DFT results

We ran DFT-HSE06 on interstitial Ru in α-Al2O3 (space group R-3c) (charge -1, spin 1/2, about C1 symmetry, nucleus: Ru with 4 O at 2.01 to 2.52 Å and 3 Al at 2.19 to 2.28 Å, part of the defect and with the most spin) (remark: not checked against measurements; this charge is never the stable one) and found that its quadrupole coupling eQVzz/h of ¹⁰¹Ru is -162 MHz and its field-gradient asymmetry η is 0.77.